Computed values

Task: estimate the MN15-L result for Ti$_{2}$FeIr$_{2}$PdAl$_{2}$ (P$\bar{4}$m2, no. 115) ((001) biaxial strain, ε = +2%).
Answer: net magnetization 0.15 μB per atom

Task: estimate the HSE06+D3 result for Be$_{2}$Br$_{3}$Cl (P1, no. 1).
Answer: cell volume per atom 27.5 Å³/atom

Q: What does DFT-PBEsol give for Ba$_{2}$Cu$_{3}$ (R$\bar{3}$m, no. 166) (remark: without LO-TO splitting)?
A: The top zone-centre optical mode is 154 cm⁻¹.

Q: What does DFT (LDA) give for D022 NbNi$_{3}$?
A: The density of states within about 0.2 eV of the Fermi energy is 0.408 states/eV per atom and the avg. Fermi velocity v$_{F}$ is 4.138 10⁵ m/s.

Q: What does MACE-MPA-0 (machine-learned potential) give for Li$_{2}$MgZnAs$_{2}$ (P$\bar{4}$m2, no. 115)?
A: The cell volume per atom is 19.0 Å³/atom.

Task: estimate the hybrid DFT (HSE06) result for AlNi$_{3}$Pt$_{4}$ (I4/mmm, no. 139).
Answer: cell volume per atom 13.6 Å³/atom

Task: estimate the hybrid DFT (HSE06) result for SiGe (P3m1, no. 156) (under 4.5 GPa).
Answer: frequency of the lowest Γ-point optical mode (negative values denote imaginary frequencies) 60.62 cm⁻¹

Task: estimate the r2SCAN+rVV10 result for CaGa$_{2}$Si$_{2}$ (P$\bar{3}$m1, no. 164).
Answer: calculated electronic band gap 0.00 eV

Task: estimate the DFT (r2SCAN) result for Ni2In-type MnCoGe (uniaxial [11$\bar{2}$0] strain of -3%).
Answer: frequency of the lowest Γ-point optical mode (negative values denote imaginary frequencies) -78.07 cm⁻¹

Q: What does AM05 give for BaBeSbH (P3m1)?
A: The electron effective mass m* is 0.96 m_0.

Q: What does DFT-PBEsol give for Mg$_{6}$TaNbN$_{6}$ (Amm2, no. 38)?
A: The cell volume per atom is 13.0 Å³/atom.

Task: estimate the EV93 result for Y$_{2}$S$_{2}$Se (Immm, no. 71).
Answer: hole effective mass m$_{h}$* harmonically averaged over directions 0.771 m_0

Q: What does EAM (force field) give for TiMoCu (P4/nmm, no. 129) (ε$_{biax}$ = +1.5% in the (100) plane, all other strains zero)?
A: The strain energy E$_{s}$ is 6.138 meV atom⁻¹ and the average in-plane normal stress (+ tensile, − compressive) is 4.146 GPa.

Q: What does DFT-PBEsol give for Nb3Fe (C2/m)?
A: The cell volume per atom is 15.6 Å³/atom.

Q: What does GAM give for Hg3ZnTe4 (Pm) (-3.6% uniaxial strain along [100])?
A: The strain energy E$_{s}$ is 7.947 meV atom⁻¹ and the axial stress under uniaxial loading (tensile positive) is -1.817 GPa.

Task: estimate the DFT-PBEsol result for TaW4 (R-3m) (+1% biaxial strain in the (11-20) plane) (remark: without LO-TO splitting).
Answer: top zone-centre optical mode 202 cm⁻¹